| formula | space group | theory | formation energy [eV atom⁻¹] |
|---|---|---|---|
| BaSrFe4P2As2 | Amm2 | DFT-HSE06 | -0.18 |